DFT results

niobium diantimonide (C2/m, no. 12) by r2SCAN => ρ_calc 8.13 g cm⁻³, energy relative to the most stable decomposition products -99 meV/atom, cohesive energy per atom 4.16 eV/atom, D(EF) 0.12 per eV per atom [expt.: density = 8.22 g/cm³ (monoclinic)]